{"formula": "α-cristobalite SiO2(101) with 4.9 single silanols per nm²", "case": "band of the O-H stretch of weakly hydrogen-bonded OH bonded to Si (the higher in wavenumber of 2 such; one mode per cell) at the reacting site after the step O-Hf(C5H5)(OH)2* + H2O → O-Hf(OH)3* + CpH (earlier: HfCp(NMe2)3 binds at O-H and loses NMe2 as HNMe2, then H2O replaces the grafted group's NMe2 with OH, releasing HNMe2 (twice)), 1.6 nm² cell", "xc": "DFT-PBEsol", "remark": "such values missed their lab check in r2SCAN+rVV10; the product may have lower forms", "ω_harm [1/cm]": 3593}
{"formula": "β-Si₃N₄(0001) with OH and NH coverages of 6.0 and 6.0 nm⁻²", "case": "band of the N-H stretch of hydrogen-bonded NH bonded to two Si (one mode per cell) at the reacting site before the step O-H* + SiMe3(NMe2) → O-SiMe3* + HNMe2, 1.5 nm² cell", "xc": "DFT-PBEsol", "remark": "such values missed their lab check in r2SCAN+rVV10", "ω_harm [1/cm]": 3222}
{"formula": "bare ruthenium (0001) substrate", "case": "band of the antisymmetric N-C stretch of CH3 bonded to N (mixed with the rock of CH3 bonded to N; the lower in wavenumber of 2 such; one mode per cell) at the reacting site after the step Hf(NMe2)4 → Hf(NMe2)3* + NMe2*, 1.0 nm² cell", "xc": "r²SCAN+rVV10", "remark": "such values missed their lab check in r2SCAN+rVV10; the product may have lower forms", "ω_harm [1/cm]": 1038, "harmonic wavenumber after deuteration (H → D) [1/cm]": 813}
{"formula": "amorphous InGaZnO₄ with 6.9 OH/nm²", "case": "band of the bend of OH bonded to In and Zn (the lower in wavenumber of 2 such; one mode per cell) at the reacting site before the step O-H* + O-SiH2(NEt2)* → (O)2SiH2* + HNEt2 (earlier: SiH2(NEt2)2 binds at O-H and loses NEt2 as HNEt2), 1.2 nm² cell", "xc": "rev-vdW-DF2", "remark": "such values missed their lab check in r2SCAN+rVV10; one small patch, and a learned potential made the glass; less sure, as it couples to atoms that were held", "ω_harm [1/cm]": 671}
{"formula": "bare Mo(110)", "case": "loss peak (mostly the antisymmetric stretch of H bonded to Mo and Si; the lower in wavenumber of 2 such) in the infrared difference spectrum (after less before, reacting groups only, field normal to the surface, 20 cm-1 line width) of the step SiH2Cl* → SiH2* + Cl* (earlier: SiH2Cl2 dissociates at its bond to Cl), 1.1 nm² cell", "xc": "r²SCAN+rVV10", "remark": "such values missed their lab check in r2SCAN+rVV10; the product may have lower forms", "ω_harm [1/cm]": 1020}
{"formula": "Si(100)-(2×1), with one NH2 and one H on each dimer, and every NH2 on the same side of the row", "case": "band of the bend of SiH bonded to three Si (6 modes per cell) at the reacting site after the step N-H* + HfCl4 → N-HfCl3* + HCl, 1.2 nm² cell", "xc": "r²SCAN+rVV10", "remark": "the product may have lower forms", "intensity-weighted band centre (harmonic) [1/cm]": 620, "harmonic wavenumber after deuteration (H → D) [1/cm]": 461}
{"formula": "clean (-111) facet of m-HfO₂", "case": "band of the antisymmetric C-H stretch of CH3 bonded to N (the highest in wavenumber of 3 such; 2 modes per cell) at the reacting site after the step SiMe2(NMe2)2 → SiMe2(NMe2)* + NMe2*, 1.3 nm² cell", "xc": "rev-vdW-DF2", "remark": "such values missed their lab check in r2SCAN+rVV10; the product may have lower forms", "intensity-weighted band centre (harmonic) [1/cm]": 3040}